With TASK, we obtain for Sb on Si's site near the interface of SiO2 on Si(001) (model 3) (at a depth of 1.2 Å in amorphous SiO$_2$ from interface 2, 4-fold coordinated by O) (remark: one site in one model; shallow levels aren't counted; includes a wider rearrangement of the stack) a stable charge with the Fermi level at the VBM of Si of 1 e and a stable charge with the Fermi level at the CBM of Si of -1 e.
With DFT (r2SCAN), we obtain for an O vacancy near the interface of HfO2 on Si(001) (6.5 Å into the amorphous HfO2 from interface 1, the upper (001) face of Si against HfO2) (remark: one site in one model; shallow levels aren't counted; a lower structure may be missing) a stable charge with the Fermi level at the VBM of Si of 2 e and a stable charge with the Fermi level at the CBM of Si of 1 e.
Calculations on a near-interface Si vacancy in Si$_3$N$_4$/Si(111) (d = 7.0 Å into Si from interface 1, 4 bonded Si neighbours) with TASK (remark: one site in one model; shallow levels aren't counted) yield a stable charge with the Fermi level at the VBM of Si of 0.00 e and a stable charge with the Fermi level at the CBM of Si of -1 e.